Calculated properties

monoclinic β-Ga2O3 (C2/m) with 2.5% of the Ga atoms replaced by Sb (9.5×10²⁰ cm⁻³) (periodic supercell, dopant charge state q = 0, site next to 6 O, undoped r2SCAN cell parameters, site point group m, SOC not included) was studied in LAK on r²SCAN geometries (remark: not checked against measurements), where its computed mean energy of the Sb s level in the gap (above the valence band edge) equals 2.43 eV, its computed bottom of the Sb s level in the gap (above the valence band edge) equals 2.24 eV, its computed top of the Sb s level in the gap (above the valence band edge) equals 2.47 eV, its filling of the Sb s level in the gap equals 100 % and its share on Sb of the Sb s level in the gap equals 36 %.